Calculated properties

When the amorphous HfO2/Mo3Lu interface is calculated with r²SCAN (remark: a learned potential made the glass), the workfunction of the detached gate metal is 3.26 eV and the W_sep (unrelaxed) is 3.30 J/m^2.